formation of CH* and adsorbed atomic carbon from CHC* on ruthenium (0001) precovered with N at an areal density of 3.9 at./nm², A = 1.02 nm²
functional: rev-vdW-DF2
remark: the layer rearranges into a higher form than its reference, and a lower one may exist; the search may have missed a lower arrangement of the layer
length of the breaking C-C bond at the TS: 2.11 Å
imaginary frequency of the transition state (magnitude, rigid slab): 274 cm-1
q_Bader(ads) at the TS: -0.85 e
zero-point vibrational energy correction to the forward reaction barrier: -0.05 eV